Calculated properties

With r2SCAN, we obtain for Ga dissolved in NiAl (nickel monoaluminide) (space group Pm-3m) (chemical potentials bounded by the elemental phases or spontaneous vacancy formation, competing compounds not considered) (remark: this method missed its lab check; this route is in doubt) an equilibrium activation energy of diffusion by Ni vacancies, from its most stable site (Ni-rich) of 6.41 eV, an equilibrium activation energy of diffusion by Al vacancies, from its most stable site (Ni-rich) of 2.94 eV, an equilibrium activation energy of diffusion by Ni vacancies, from its most stable site (Al-rich) of 3.24 eV and an equilibrium activation energy of diffusion by Al vacancies, from its most stable site (Al-rich) of 3.99 eV.